Relaxed structures from a DFT study of the reaction Rh(C2H4)2(Cp)* + O* → Rh(cyclo[CCHCHCHCH])(C2H4)2* + OH* on Rh(211) precovered with 7.9 O per nm²

They can include metastable forms and reference structures, such as a clean host or a free molecule. Learned potentials proposed many of the starting structures, and made any amorphous part.

A slab (O14Rh120), relaxed in rev-vdW-DF2 with the first 60 atoms held:
134
Lattice="13.4753 0 0 -2.6951 13.2031 0 0 0 25" pbc="T T F"
Rh 6.738 0 6
Rh -0.27 1.32 6
Rh 6.199 2.641 6
Rh -0.808 3.961 6
Rh 5.66 5.281 6
Rh -1.347 6.601 6
Rh 5.121 7.922 6
Rh -1.887 9.242 6
Rh 4.582 10.562 6
Rh -2.426 11.883 6
Rh 2.156 0.44 6.778
Rh 8.624 1.76 6.778
Rh 1.617 3.081 6.778
Rh 8.085 4.401 6.778
Rh 1.078 5.721 6.778
Rh 7.546 7.042 6.778
Rh 0.539 8.362 6.778
Rh 7.007 9.682 6.778
Rh 0 11.002 6.778
Rh 6.468 12.323 6.778
Rh 11.05 0.88 7.556
Rh 4.043 2.2 7.556
Rh 10.511 3.521 7.556
Rh 3.504 4.841 7.556
Rh 9.972 6.161 7.556
Rh 2.965 7.482 7.556
Rh 9.433 8.802 7.556
Rh 2.426 10.122 7.556
Rh 8.894 11.443 7.556
Rh 1.887 12.763 7.556
Rh 0 0 8.334
Rh 6.468 1.32 8.334
Rh -0.539 2.641 8.334
Rh 5.929 3.961 8.334
Rh -1.078 5.281 8.334
Rh 5.39 6.601 8.334
Rh -1.617 7.922 8.334
Rh 4.851 9.242 8.334
Rh -2.156 10.562 8.334
Rh 4.312 11.883 8.334
Rh 8.894 0.44 9.112
Rh 1.887 1.76 9.112
Rh 8.355 3.081 9.112
Rh 1.347 4.401 9.112
Rh 7.816 5.721 9.112
Rh 0.808 7.042 9.112
Rh 7.277 8.362 9.112
Rh 0.27 9.682 9.112
Rh 6.738 11.002 9.112
Rh -0.269 12.323 9.112
Rh 4.312 0.88 9.89
Rh 10.78 2.2 9.89
Rh 3.773 3.521 9.89
Rh 10.241 4.841 9.89
Rh 3.234 6.161 9.89
Rh 9.702 7.482 9.89
Rh 2.695 8.802 9.89
Rh 9.163 10.122 9.89
Rh 2.156 11.443 9.89
Rh 8.624 12.763 9.89
Rh 6.731 -0.001 10.645
Rh 13.201 1.323 10.633
Rh 6.208 2.639 10.621
Rh 5.649 5.287 10.633
Rh 12.099 6.596 10.629
Rh 12.643 3.958 10.683
Rh 5.11 7.922 10.653
Rh 11.586 9.246 10.677
Rh 4.59 10.558 10.665
Rh 11.04 11.889 10.678
Rh 2.153 0.428 11.449
Rh 8.615 1.738 11.439
Rh 1.591 3.074 11.432
Rh 8.069 4.394 11.382
Rh 1.046 5.725 11.419
Rh 7.534 7.047 11.385
Rh 0.519 8.348 11.44
Rh 7.019 9.696 11.398
Rh -0.009 10.99 11.414
Rh 6.463 12.313 11.423
Rh 3.517 4.827 12.146
Rh 11.026 0.876 12.189
Rh 4.043 2.189 12.154
Rh 10.508 3.513 12.174
Rh 9.936 6.159 12.196
Rh 2.945 7.487 12.2
Rh 9.411 8.806 12.182
Rh 2.433 10.131 12.189
Rh 8.893 11.453 12.203
Rh 1.885 12.759 12.193
Rh 6.447 1.361 13.007
Rh 5.929 3.969 12.982
Rh 12.342 5.239 13.041
Rh 5.374 6.559 13.002
Rh 11.8 7.911 13.005
Rh 4.821 9.206 13.003
Rh 11.271 10.575 13.033
Rh 4.268 11.899 13.005
Rh 13.428 0.025 13.069
Rh 12.918 2.682 13.081
Rh 8.26 3.117 13.676
Rh 1.38 4.418 13.745
Rh 7.815 5.717 13.699
Rh 7.228 8.295 13.722
Rh 8.839 0.514 13.837
Rh 0.223 9.668 13.847
Rh -0.261 12.311 13.839
Rh 1.917 1.789 13.855
Rh 0.799 6.998 14.014
Rh 6.693 10.923 14.17
Rh 3.877 3.571 14.433
Rh 3.305 6.116 14.422
O -1.14 6.644 14.446
Rh 4.414 0.925 14.51
O 0.086 1.412 14.499
Rh 10.12 4.861 14.532
Rh 9.609 7.414 14.523
Rh 8.611 12.746 14.543
Rh 10.717 2.279 14.562
Rh 2.749 8.745 14.568
Rh 9.21 10.09 14.582
O 5.806 9.226 14.713
O -1.195 10.783 14.699
Rh 2.262 11.431 14.687
O 5.214 12.174 14.679
O 1.549 5.619 15.287
O 0.91 8.518 15.3
O 10.013 0.722 15.498
O 3.143 2.143 15.475
O 0.952 12.581 15.463
O 3.251 10.205 15.66
O 8.035 11.222 15.654
O 10.698 3.704 15.85
O 9.759 8.712 15.817
